Simulation summary

Crystal & Symmetry & Case & Theory & Remark & Average volume per atom [Å3/atom] \\
\hline
NbSeS & P3m1 & 2 + 2 superlattice & r2SCAN+D3(BJ) & - & 20.7 \\
MgCdTe₂ & #12 & - & DFT-PBEsol & - & 26.5 \\
Y6ZnCdN2 & P4/mmm & 1 + 1 superlattice & DFT-r2SCAN & - & 21.7 \\
SrCaMg₄In₂O₂ & #123 & m/n superlattice, m = 2, n = 2 & MACE-MPA-0 (machine-learned potential) & - & 20.1 \\
CoFeAl₄ & #123 & - & DFT-r2SCAN & doubtful & 12.6 \\
Co₁₀CuPd & #187 & m/n superlattice, m = 2, n = 2 & DFT-PBEsol & - & 10.8 \\
BaSrNi₂S₆ & #164 & m/n superlattice, m = 2, n = 2 & DFT-PBEsol & - & 19.9 \\
Zn₂GaAl & #12 & - & MACE-MPA-0 (machine-learned potential) & doubtful: it relaxed to a cell whose proportions differ from the given one's by over 8% & 16.5 \\